Simulation summary

GGA-PBEsol run on Ti2Pt2Pd2InAl (P-4m2, #115) finished: elastic constant C33 = 207.7 GPa, elastic constant C44 = 75.85 GPa, Poisson's ratio from the Hill-averaged bulk and shear moduli = 0.423, polycrystalline longitudinal sound velocity = 4.402 km/s, isotropic aggregate VS = 1.611 km/s, θD from elastic constants = 218.4 K
GGA-PBEsol run on lanthanum bismuth antimonide La2BiSb (P4/mmm, #123) finished: elastic constant C33 = 139.5 GPa, elastic constant C44 = 17.15 GPa, Poisson's ratio from the Hill-averaged bulk and shear moduli = 0.271, polycrystalline longitudinal sound velocity = 3.591 km/s, isotropic aggregate VS = 2.013 km/s, θD from elastic constants = 205.1 K
GGA-PBEsol run on NbMo4Pt2Cu intermetallic (P-4m2, #115) finished: elastic constant C33 = 470.9 GPa, elastic constant C44 = 40.12 GPa, Poisson's ratio from the Hill-averaged bulk and shear moduli = 0.364, polycrystalline longitudinal sound velocity = 5.362 km/s, isotropic aggregate VS = 2.479 km/s, θD from elastic constants = 336.4 K
HSE run on magnesium mercury oxide Mg4HgO5 (I4/m, #87) finished: elastic constant C33 = 254.5 GPa, elastic constant C44 = 110.0 GPa, Poisson's ratio from the Hill-averaged bulk and shear moduli = 0.270, polycrystalline longitudinal sound velocity = 6.689 km/s, isotropic aggregate VS = 3.755 km/s, θD from elastic constants = 569.0 K
HSE run on zinc actinium oxide ZnAc2O4 (I4/mmm, #139) finished: elastic constant C33 = 243.8 GPa, elastic constant C44 = 69.44 GPa, Poisson's ratio from the Hill-averaged bulk and shear moduli = 0.295, polycrystalline longitudinal sound velocity = 5.037 km/s, isotropic aggregate VS = 2.716 km/s, θD from elastic constants = 367.7 K
GGA-PBEsol run on SrCo2Pb2 intermetallic (I4/mmm, #139) finished: elastic constant C33 = 94.17 GPa, elastic constant C44 = 24.95 GPa, Poisson's ratio from the Hill-averaged bulk and shear moduli = 0.345, polycrystalline longitudinal sound velocity = 3.265 km/s, isotropic aggregate VS = 1.588 km/s, θD from elastic constants = 190.2 K
GGA-PBEsol run on Zr4PtAg intermetallic (P4/mmm, #123) finished: elastic constant C33 = 151.3 GPa, elastic constant C44 = 74.73 GPa, orientationally averaged unscreened plasma frequency = 3.911 eV, basal-plane Drude plasma energy ħω_p = 4.203 eV, c-axis unscreened plasma energy = 3.250 eV, direction-averaged ρλ = 16.69 10⁻¹⁶ Ω m²
GGA-PBEsol run on scandium aluminum nitride ScAl5N6 (P-4m2, #115) finished: elastic constant C33 = 266.3 GPa, elastic constant C44 = 96.30 GPa, Poisson's ratio from the Hill-averaged bulk and shear moduli = 0.306, polycrystalline longitudinal sound velocity = 9.582 km/s, isotropic aggregate VS = 5.068 km/s, θD from elastic constants = 756.8 K
GGA-PBEsol run on Ca2PI (R-3m, #166) finished: elastic constant C33 = 57.05 GPa, elastic constant C44 = 20.81 GPa, Poisson's ratio from the Hill-averaged bulk and shear moduli = 0.240, polycrystalline longitudinal sound velocity = 4.424 km/s, isotropic aggregate VS = 2.587 km/s, θD from elastic constants = 279.1 K
GGA-PBEsol run on Sr2ScO3H (I4mm, #107) finished: elastic constant C33 = 167.9 GPa, elastic constant C44 = 43.20 GPa, Poisson's ratio from the Hill-averaged bulk and shear moduli = 0.267, polycrystalline longitudinal sound velocity = 6.248 km/s, isotropic aggregate VS = 3.521 km/s, θD from elastic constants = 476.1 K
GGA-PBEsol run on CaAu2AgZn2 (P-3m1) finished: elastic constant C33 = 67.95 GPa, elastic constant C44 = 28.75 GPa, Poisson's ratio from the Hill-averaged bulk and shear moduli = 0.329, polycrystalline longitudinal sound velocity = 3.370 km/s, isotropic aggregate VS = 1.700 km/s, θD from elastic constants = 214.7 K
PBE0+SOC run on magnesium indium tin arsenide MgIn2SnAs4 (I-42m, #121) finished: elastic constant C33 = 80.16 GPa, elastic constant C44 = 37.47 GPa, Poisson's ratio from the Hill-averaged bulk and shear moduli = 0.288, polycrystalline longitudinal sound velocity = 4.336 km/s, isotropic aggregate VS = 2.364 km/s, θD from elastic constants = 258.6 K